1. tetragonal polymorph of Hf$_{0.75}$Zr$_{0.25}$O$_{2}$ (P42/nmc) with titanium replacing 3.12% of the host cations, stress-free, Hf$_{23}$Zr$_{8}$TiO$_{64}$ SQS supercell, one configuration: DFT (LDA) (remark: the same calculation in r2SCAN+rVV10 missed its lab check; functionals disagree widely) average low-frequency dielectric constant at constant strain 50.6, smallest eigenvalue of the static ε$_{r}$ tensor at zero strain change 19.4, intermediate principal static dielectric constant (strain-clamped) 66.0, highest principal static k value at fixed strain 66.4